First-principles data

Boltzmann equation in r²SCAN run on cubic double perovskite Ba₂ZnWO₆ finished: share of the lattice thermal conductivity that is tunnelling between modes at 300 K by the Boltzmann equation in r2SCAN = 7.00 %, ratio of the best direction's lattice thermal conductivity to the worst's at 300 K by the Boltzmann equation in r2SCAN = 1.00, lattice thermal conductivity in its worst direction at 300 K by the Boltzmann equation in r2SCAN = 4.54 W/(m K), mean width of the phonons, as a share of their frequency, at 300 K by the Boltzmann equation in r2SCAN = 2.20 %, mean lattice thermal conductivity in r2SCAN at 300 K = 4.54 W/(m K)
Boltzmann equation in r²SCAN run on BaPo (space group Fm3̄m) finished: share of the lattice thermal conductivity that is tunnelling between modes at 300 K by the Boltzmann equation in r2SCAN = 0.71 %, ratio of the best direction's lattice thermal conductivity to the worst's at 300 K by the Boltzmann equation in r2SCAN = 1.00, lattice thermal conductivity in its worst direction at 300 K by the Boltzmann equation in r2SCAN = 5.59 W/(m K), mean width of the phonons, as a share of their frequency, at 300 K by the Boltzmann equation in r2SCAN = 1.10 %, mean lattice thermal conductivity at 300 K by the Boltzmann equation in r2SCAN = 5.59 W/(m K)
Boltzmann equation in r²SCAN run on MgZn₂BeO₄ (space group I4̄2m) finished: share of the lattice thermal conductivity that is tunnelling between modes at 300 K by the Boltzmann equation in r2SCAN = 1.00 %, ratio of the best direction's lattice thermal conductivity to the worst's at 300 K by the Boltzmann equation in r2SCAN = 1.15, lattice thermal conductivity in its worst direction at 300 K by the Boltzmann equation in r2SCAN = 26.19 W/(m K), mean width of the phonons, as a share of their frequency, at 300 K by the Boltzmann equation in r2SCAN = 0.70 %, mean lattice thermal conductivity in r2SCAN at 300 K = 28.8 W/(m K)
Boltzmann equation in r²SCAN run on TlAc3O6 (space group Cmc21) finished: share of the lattice thermal conductivity that is tunnelling between modes at 300 K by the Boltzmann equation in r2SCAN = 9.91 %, ratio of the lattice thermal conductivity in r2SCAN at 300 K in the best direction to that in the worst = 1.53, lattice thermal conductivity in r2SCAN at 300 K in the worst direction = 2.41 W/(m K), mean width of the phonons, as a share of their frequency, in r2SCAN at 300 K = 2.6 %, mean lattice thermal conductivity at 300 K by the Boltzmann equation in r2SCAN = 2.85 W/(m K)
Boltzmann equation in r²SCAN run on Zn₂SeS (space group P4̄m2) finished: share of the lattice thermal conductivity that is tunnelling between modes at 300 K by the Boltzmann equation in r2SCAN = 0.00 %, ratio of the best direction's lattice thermal conductivity to the worst's at 300 K by the Boltzmann equation in r2SCAN = 1.13, lattice thermal conductivity in its worst direction at 300 K by the Boltzmann equation in r2SCAN = 17.58 W/(m K), mean width of the phonons, as a share of their frequency, at 300 K by the Boltzmann equation in r2SCAN = 1.40 %, mean lattice thermal conductivity at 300 K by the Boltzmann equation in r2SCAN = 19.10 W/(m K), mean lattice thermal conductivity in r2SCAN at 300 K in grains of 20 nm = 3.47 W/(m K)
Boltzmann equation in r²SCAN run on Ag2InGaS4 (space group I-4) finished: share of the lattice thermal conductivity that is tunnelling between modes at 300 K by the Boltzmann equation in r2SCAN = 12.62 %, ratio of the best direction's lattice thermal conductivity to the worst's at 300 K by the Boltzmann equation in r2SCAN = 1.13, lattice thermal conductivity in its worst direction at 300 K by the Boltzmann equation in r2SCAN = 0.76 W/(m K), mean width of the phonons, as a share of their frequency, at 300 K by the Boltzmann equation in r2SCAN = 3.55 %, mean lattice thermal conductivity at 300 K by the Boltzmann equation in r2SCAN = 0.83 W/(m K)
Boltzmann equation in r²SCAN run on Ca2InSbO6 (space group P21/c) finished: share of the lattice thermal conductivity that is tunnelling between modes at 300 K by the Boltzmann equation in r2SCAN = 11.06 %, ratio of the best direction's lattice thermal conductivity to the worst's at 300 K by the Boltzmann equation in r2SCAN = 1.09, lattice thermal conductivity in its worst direction at 300 K by the Boltzmann equation in r2SCAN = 4.84 W/(m K), mean width of the phonons, as a share of their frequency, in r2SCAN at 300 K = 2.3 %, mean lattice thermal conductivity at 300 K by the Boltzmann equation in r2SCAN = 5.01 W/(m K)
Boltzmann equation in r²SCAN run on CaGa2S4 (space group Cccm) finished: share of the lattice thermal conductivity that is tunnelling between modes at 300 K by the Boltzmann equation in r2SCAN = 6.26 %, ratio of the best direction's lattice thermal conductivity to the worst's at 300 K by the Boltzmann equation in r2SCAN = 2.88, lattice thermal conductivity in r2SCAN at 300 K in the worst direction = 1.89 W/(m K), mean width of the phonons, as a share of their frequency, at 300 K by the Boltzmann equation in r2SCAN = 2.35 %, mean lattice thermal conductivity at 300 K by the Boltzmann equation in r2SCAN = 3.09 W/(m K)
Boltzmann equation in r²SCAN run on Lu₂ZnS₄ (space group Pnma) finished: share of the lattice thermal conductivity that is tunnelling between modes at 300 K by the Boltzmann equation in r2SCAN = 3.52 %, ratio of the best direction's lattice thermal conductivity to the worst's at 300 K by the Boltzmann equation in r2SCAN = 1.35, lattice thermal conductivity in its worst direction at 300 K by the Boltzmann equation in r2SCAN = 3.85 W/(m K), mean width of the phonons, as a share of their frequency, at 300 K by the Boltzmann equation in r2SCAN = 1.96 %, mean lattice thermal conductivity at 300 K by the Boltzmann equation in r2SCAN = 4.73 W/(m K), mean lattice thermal conductivity in r2SCAN at 300 K in grains of 20 nm = 1.15 W/(m K)
Boltzmann equation in r²SCAN run on α-BiTaO₄ finished: share of the lattice thermal conductivity that is tunnelling between modes at 300 K by the Boltzmann equation in r2SCAN = 16.76 %, ratio of the best direction's lattice thermal conductivity to the worst's at 300 K by the Boltzmann equation in r2SCAN = 1.34, lattice thermal conductivity in its worst direction at 300 K by the Boltzmann equation in r2SCAN = 3.14 W/(m K), mean width of the phonons, as a share of their frequency, at 300 K by the Boltzmann equation in r2SCAN = 2.78 %, mean lattice thermal conductivity in r2SCAN at 300 K = 3.5 W/(m K)
Boltzmann equation in r²SCAN run on LiNbO3-type MgSnO₃ finished: share of the lattice thermal conductivity that is tunnelling between modes at 300 K by the Boltzmann equation in r2SCAN = 1.00 %, ratio of the best direction's lattice thermal conductivity to the worst's at 300 K by the Boltzmann equation in r2SCAN = 1.24, lattice thermal conductivity in r2SCAN at 300 K in the worst direction = 16.56 W/(m K), mean width of the phonons, as a share of their frequency, at 300 K by the Boltzmann equation in r2SCAN = 1.00 %, mean lattice thermal conductivity at 300 K by the Boltzmann equation in r2SCAN = 17.86 W/(m K); vs experimental value: MgSnO3 (phase not stated): thermal conductivity 0.0761 W/(cm K) (317.3 K, bulk density 5.18 g/cm3, water absorption 0.26%)
Boltzmann equation in r²SCAN run on Cu2CdSiSeS3 (space group Cm) finished: share of the lattice thermal conductivity that is tunnelling between modes at 300 K by the Boltzmann equation in r2SCAN = 2.67 %, ratio of the best direction's lattice thermal conductivity to the worst's at 300 K by the Boltzmann equation in r2SCAN = 1.52, lattice thermal conductivity in its worst direction at 300 K by the Boltzmann equation in r2SCAN = 2.97 W/(m K), mean width of the phonons, as a share of their frequency, in r2SCAN at 300 K = 3.3 %, mean lattice thermal conductivity in r2SCAN at 300 K = 3.94 W/(m K)
Boltzmann equation in r²SCAN+rVV10 run on chalcopyrite MgSnAs2 (space group I-42d) finished: share of the lattice thermal conductivity that is tunnelling between modes at 300 K by the Boltzmann equation in r2SCAN = 1.00 %, ratio of the best direction's lattice thermal conductivity to the worst's at 300 K by the Boltzmann equation in r2SCAN = 1.05, lattice thermal conductivity in its worst direction at 300 K by the Boltzmann equation in r2SCAN = 12.89 W/(m K), mean width of the phonons, as a share of their frequency, at 300 K by the Boltzmann equation in r2SCAN = 0.80 %, mean lattice thermal conductivity at 300 K by the Boltzmann equation in r2SCAN = 13.09 W/(m K), mean lattice thermal conductivity in r2SCAN with dispersion forces at 300 K in grains of 20 nm = 2.393 W/(m K)
Boltzmann equation in r²SCAN run on GaAsO4 (space group P21/c) finished: share of the lattice thermal conductivity that is tunnelling between modes at 300 K by the Boltzmann equation in r2SCAN = 1.85 %, ratio of the best direction's lattice thermal conductivity to the worst's at 300 K by the Boltzmann equation in r2SCAN = 1.48, lattice thermal conductivity in r2SCAN at 300 K in the worst direction = 19.9 W/(m K), mean width of the phonons, as a share of their frequency, at 300 K by the Boltzmann equation in r2SCAN = 1.09 %, mean lattice thermal conductivity at 300 K by the Boltzmann equation in r2SCAN = 23.09 W/(m K)
Boltzmann equation in r²SCAN+rVV10 run on Cu₂CdGeTe₂S₂ (space group C2) finished: share of the lattice thermal conductivity that is tunnelling between modes at 300 K by the Boltzmann equation in r2SCAN = 1.94 %, ratio of the best direction's lattice thermal conductivity to the worst's at 300 K by the Boltzmann equation in r2SCAN = 1.18, lattice thermal conductivity in its worst direction at 300 K by the Boltzmann equation in r2SCAN = 3.60 W/(m K), mean width of the phonons, as a share of their frequency, at 300 K by the Boltzmann equation in r2SCAN = 2.14 %, mean lattice thermal conductivity in r2SCAN with dispersion forces at 300 K = 3.99 W/(m K)
Boltzmann equation in r²SCAN run on Ruddlesden–Popper Sr₃Ti₂O₇ finished: share of the lattice thermal conductivity that is tunnelling between modes at 300 K by the Boltzmann equation in r2SCAN = 16.68 %, ratio of the lattice thermal conductivity in r2SCAN at 300 K in the best direction to that in the worst = 1.93, lattice thermal conductivity in r2SCAN at 300 K in the worst direction = 3.02 W/(m K), mean width of the phonons, as a share of their frequency, in r2SCAN at 300 K = 3.9 %, mean lattice thermal conductivity at 300 K by the Boltzmann equation in r2SCAN = 4.89 W/(m K)